First-principles data

Calculations on CsAuSe2 in P4/mbm (at 0.5 GPa) with GW (G0W0@r2SCAN) yield a calculated band gap of 2.21 eV.